Computed values

PBEsol+DMFT gives MnIr11Sn12 [P-31m] a largest long-lived d-shell local moment in the paramagnetic state of 3.494 μB and a largest instantaneous d-shell magnetic moment of 3.635 μB.

PBEsol+DMFT gives the Li_Ge defect in L12 Fe3Ge (1 in 8) a largest long-lived d-shell local moment in the paramagnetic state of 1.833 μB and a largest instantaneous d-shell magnetic moment of 2.349 μB.

PBEsol+DMFT predicts that the Al_Co defect (6-fold site) in Hf4Co7Si6 [Im-3m] (1 in 14) has a largest long-lived d-shell local moment in the paramagnetic state of 0.165 μB and a largest instantaneous d-shell magnetic moment of 1.415 μB.

PBEsol+DMFT gives MoAlGe [Fmm2] a largest long-lived d-shell local moment in the paramagnetic state of 0.179 μB, a largest instantaneous d-shell magnetic moment of 1.761 μB and a m*/m_band of 1.135.